## SnTe2 [Pbca]
r2SCAN+rVV10 results
remark: has imaginary modes; may be too low, without LO-TO splitting
highest phonon frequency: 166 cm-1

## tetragonal GaHfSbO6 [#102]
r2SCAN results
elastic constant (C11): 281 GPa
elastic constant (C12): 180 GPa
elastic constant (C13): 152 GPa
elastic constant (C33): 444 GPa
elastic constant (C44): 106 GPa
elastic constant (C66): 205 GPa